Crystal & Space group & Case & Theory & Computed energy band gap [eV] & observed \\
\hline
Cu6Br2FI3 & No. 157 & - & HSE03 & 1.37 & - \\
ordered In0.5Al0.5N (11-20) surface & No. 156 & thickness t = 9.9 Å & PBEsol & 1.03 & In0.5Al0.5N (alloy, wurtzite, P63mc): optical gap 2.56 eV (film, sputtered on sapphire, degenerate n-type 10^20-10^21 cm-3, Burstein-Moss shifted) \\